According to DFT (r2SCAN), orthorhombic CuFe2Ge2 in Pmma has a C44 of 64.8 GPa, a C55 of 49.1 GPa and a C66 of 66.2 GPa.